Calculated properties

Sn2S3Se (P3m1) (+1.5% shear, axes [11-20] and [1-100]) was studied in MACE-MPA-0+D3(BJ) (machine-learned potential), where its strain energy per atom equals 0.674 meV atom⁻¹ and its shear stress σ_s equals 0.616 GPa. Within GGA-PBE, Ni6Co11Y2 (R-3m) is found to have a magnetic moment per atom of 1.01 μB per atom.